Computed values

An O atom (neighbours Ga at 1.84 Å (which has 4 O), Ga at 1.86 Å (4 O), In at 2.18 Å (5 O)) in a-InGaZnO4 obtained at a quenching rate of 270 K ps⁻¹ (quenched sample no. 4, free of defects, convolved with a 1 eV broadening function, energies calibrated on the observed peak of ZnO) was studied in r²SCAN with half a core hole (remark: not checked against measurements; a learned potential made the glass), where its O K-edge XAS cross section at the maximum of the sole peak equals 1.23 Mb. Within rev-vdW-DF2, the reaction Ti(CH3CH(CH3)O)* + H* → Ti* + CH3CH(CH3)OH* on Al-terminated Al3Ti(110) (remark: this method missed its lab check; only an estimate, as no saddle converged) is found to have an activation barrier from reactants adsorbed at infinite separation of 2.20 eV. Within HSE06 hybrid DFT, V_O defect in the interface region of SiO2 on Si(110) (d = 4.7 Å from interface 2 into a-SiO2, local coordination 2 × Si) (remark: one site in one model) is found to have a net spin magnetic moment in charge state +2 of 0.00 μ_B and a nearest Si–Si spacing across the vacancy for q = +2 of 5.54 Å. the 12-formula-unit anatase TiO2 cell containing 2 B_Ti and 1 oxygen vacancy (V_O) (energetically preferred among sampled configurations, mechanically free, P1 structure) was studied in r²SCAN+rVV10 (remark: not checked against measurements), where its average B bond length equals 1.374 Å, its effective number of neighbours coordinating boron equals 2.9, its average Ti bond length equals 1.919 Å and its effective number of neighbours coordinating titanium equals 5.4. Within r2SCAN meta-GGA, a Ga atom (bonded to 5 O; 3.16 Å from the defect) at an O vacancy (charge +2; the missing O was bonded to 1 In and 2 Ga; nearest metals Ga at 1.7 Å, Ga at 1.8 Å, In at 2.1 Å, Ga at 3.0 Å and Ga at 3.2 Å) in amorphous In-Ga oxide (In:Ga = 1:1) (remark: such values missed their lab check; a learned potential made the glass) is found to have a ⁷¹Ga quadrupole coupling constant (C_Q) of 13.8 MHz and a quadrupolar asymmetry parameter ηQ of 0.66. Within r²SCAN+rVV10, the etch step (*Si)SiF3 + *Ge-F → *Si + *Ge + SiF4(g) (SiF4 leaving, with a neighbour's F; once the site has reacted with 2 F2; Ge in place of one of the site's Si neighbours) on F-terminated Si(100)-(2×1), one F per dimer atom (periodic surface cell, 1.18 nm² in area) (remark: this method missed its lab check on barriers) is found to have an activation energy of 0.77 eV and a barrier for the reverse step, starting from the adsorbed products of 1.08 eV. Within rev-vdW-DF2, Si substituting for Sc at the coincidence interface of Al3Sc(111) with two sheets of graphene (one solute atom per 0.87 nm², matched at 3:16 surface cells, rotated by 30°, graphene strained by 1.8% and 1.8%) (remark: not checked against measurements; an idealized interface, with no sites tried inside the graphene; the solute relaxes over 1 Å off that site) is found to have an energy of the solute at its most stable segregation site minus that on a substitutional site in bulk Al3Sc of -0.98 eV. A random atom in amorphous phase of In-Ga-Zn-O with 4:1:1 cation stoichiometry (no defects introduced) was studied in r²SCAN ΔSCF (remark: not checked against measurements; a learned potential made the glass), where its In 3d XPS binding-energy shift from the element's mean in the defect-free film (8-site average) equals -0.01 eV, its shift in In 3d core-electron binding energy (ΔCEBE) from the In average of the film without defects, minimum of 8 sites equals -0.49 eV, its In 3d core-level shift (CLS) from the mean In 3d BE of the defect-free film, maximum across 8 sites equals 0.39 eV, its In 3d ΔBE spread (1σ over 8 sites) equals 0.25 eV, its In 3d BE shift vs. the defect-free film's In mean (average of the 3 sites with 5 O as bonded neighbors) equals 0.06 eV and its In 3d BE shift vs. the defect-free film's In mean (average of the 4 sites with 6 O as bonded neighbors) equals -0.16 eV. Within r²SCAN+rVV10, Ce-doped polar orthorhombic Hf0.5Zr0.5O2 (Pca2₁) with Ce on 6.25% of cation sites (-1% biaxially strained (111) film, disorder represented by a single Hf15Zr15Ce2O64 SQS, concerted polarization flip, polar and spacer layers exchanging roles) (remark: not checked against measurements) is found to have an end-point energy difference of the switching path (final minus initial) at fixed dopant arrangement of -0.7 meV per formula unit, a half the switched polarization along c of 52.9 μC/cm² and a projection of the spontaneous electric polarisation onto the film normal of 31.2 μC/cm². An O atom (bonded to 1 In and 2 Ga; 3.95 Å from the defect) at interstitial H (charge +1; as a hydroxyl; nearest metals Ga at 2.5 Å, Ga at 2.5 Å, Ga at 2.7 Å, Ga at 2.7 Å and Ga at 2.8 Å) in amorphous phase of In-Ga-Zn-O with 1:4:1 cation stoichiometry was studied in r2SCAN meta-GGA (remark: not checked against measurements; a learned potential made the glass; without the cell's charged background, about 0.2 eV higher per unit of positive charge; with the core hole its sign may differ), where its O 1s BE shift (initial state only) vs. mean O BE of the defect-free film equals 0.28 eV and its O 1s binding energy shift in the initial-state approximation, relative to the same atom without the defect equals 0.01 eV. Within B2GP-PLYP-D3(BJ)//ωB97X-D3(BJ), gaseous SiCl(NH2)3 (name: triaminochlorosilane) (remark: not checked against measurements) is found to have a vertical ionization potential of 9.49 eV and an adiabatic IE of 8.94 eV. F on O's site next to a vacancy of In in bixbyite In2O3 (space group Ia-3) (in its lowest form at each charge) was studied in DD-r²SCAN (remark: not checked against measurements), where its lowest of the three principal elastic dipole components, charge -2, Fermi level pinned to the VBM (positive = lattice dilation) equals 4.5 eV, its median eigenvalue of Pij for q = -2 and EF = Ev (positive = lattice expansion) equals 6.4 eV and its maximum principal elastic dipole, charge -2, EF − E_VBM = 0 (positive for expansion) equals 12.0 eV. zinc-blende AlAs (space group F-43m) was studied in DFT (PBEsol), where its unit-cell edge length a equals 5.682 Å. When AlAs (F-43m) is measured, a = 5.661 Å (zincblende, 298 K). Within ωB97M-V//ωB97X-D3(BJ), the gas-phase dissociation MoCl5(SMe2)⁺ → MoCl5⁺ + Me2S (remark: not checked against measurements; far from the other functionals; a ground state's spin is unsure) is found to have a dissociation energy at 0 K of 1.48 eV. Er_Si in zinc-blende SiC (defects of charge -1 at 1 × 10²⁰ cm⁻³, no scattering by free electrons or holes) was studied in r²SCAN + T-matrix and Boltzmann transport (remark: this method missed its lab check on dopants that give free carriers; the defect's scattering is probably a little low), where its lattice thermal conductivity reduction at 300 K equals 67 % and its increase in thermal resistivity at 300 K equals 4.0 m K/kW. Within scalar-relativistic Hartree-Fock, the isolated neutral Fe–Sb diatomic system (head-on impact, CM-frame energies, lowest electronic state obtained) (remark: not checked against measurements) is found to have a r_min(E = 3 eV) of 2.029 Å, a r_min(E = 10 eV) of 1.719 Å, a r_min(E = 30 eV) of 1.427 Å, a r_min(E = 100 eV) of 1.127 Å, a r_min(E = 300 eV) of 0.866 Å and a r_min(E = 1000 eV) of 0.618 Å.